Computed values

| Crystal | Space group | Case | Functional | Remark | Result |
|---|---|---|---|---|---|
| Ti8N5 | R-3m | - | r2SCAN | - | D_calc 5.04 g/cm^3; energy above the convex hull of competing phases 25 meV/atom; crystal binding energy relative to isolated atoms 6.32 eV per atom; D(E_F) 0.61 per eV per atom |
| NbRu6Al5 | Immm | - | r2SCAN | - | calculated band gap 0.00 eV |
| V5Ge3B | P63/mcm | (10-10) surface | RPBE | on (10−10), nearest to V | DFT-RPBE H2 dissociation barrier starting from the gas-phase molecule 0.14 eV |
| Y3Ru2Hg | P4/mmm | - | r2SCAN | - | formation energy -0.45 eV per atom |